Calculated properties

## trigonal AlGaNAs [No. 156], neutral antisite arsenic on the gallium sublattice (As_Ga), 36-atom supercell, referenced to the pure elements
DFT-PBEsol results
formation energy: 1.7 eV

## hexagonal MoTaTe4 [No. 187], neutral antisite tellurium on the molybdenum sublattice (Te_Mo), 24-atom supercell, referenced to the pure elements
PET-OMat-S (machine-learned potential) results
remark: doubtful: it includes the strain energy of another functional's geometry
formation energy: 3.4 eV

## triclinic WNbS3Se [No. 1], neutral sulfur monovacancy (V_S) (site 6 of 6), 24-atom supercell, referenced to the pure elements
r2SCAN+D3(BJ) results
formation energy: 3.4 eV

## WMo2Si6 [C222], neutral Mo vacancy, 36-atom cell, from the pure elements
DFT-PBEsol results
formation energy: 3.1 eV

## tetragonal CuO [No. 131], neutral copper monovacancy (V_Cu), in the copper-rich limit, using a cell of 32 atoms
DFT-PBE results
remark: doubtful: it includes the strain energy of another functional's geometry
formation energy: 1.5 eV

## Nb2MoReS8 [Pmm2], neutral Nb vacancy (site 2 of 2), 24-atom cell, from the pure elements
r2SCAN+rVV10 results
remark: doubtful: it includes the strain energy of another functional's geometry
formation energy: 7.9 eV

## WSeTe [Cm], neutral W vacancy (next to 2 Se and 4 Te), 24-atom cell, from the pure elements
r2SCAN+rVV10 results
remark: doubtful: it includes the strain energy of another functional's geometry
formation energy: 2.7 eV

## B2 MnPd [Pm-3m], neutral Pd vacancy, 32-atom cell, Pd-rich
MACE-MPA-0 (machine-learned potential) results
formation energy: 2.0 eV